PBE+U predicts that Co2PbSb3O8 in Ama2 has a lattice constant a of 6.098 Å, a lattice constant b of 12.22 Å and a lattice constant c of 12.09 Å.
rev-vdW-DF2 gives WMoSe2Te2 in P-6m2 a hole mass (harmonic mean over directions) of 0.627 m_e, a shear modulus (Hill average) of 35.01 GPa, a Young's modulus (Hill average) of 83.67 GPa, an elastic constant C11 of 157.3 GPa and an elastic constant C12 of 32.46 GPa.